[hybrid DFT (HSE06)] Sc5GaN6 (space group C2/m), +3% biaxial strain in (001), no Poisson relaxation (remark: doubtful: two programs disagree under PBEsol): energy difference ΔE with respect to the unstrained lattice = 31.96 meV/atom
[hybrid DFT (HSE06)] HgAsP (space group R3m) (remark: doubtful: it relaxed to a cell whose proportions differ from the given one's by over 8%): elastic stiffness coefficient c44 = 1.85 GPa, Poisson's ratio (Voigt–Reuss–Hill average) = 0.235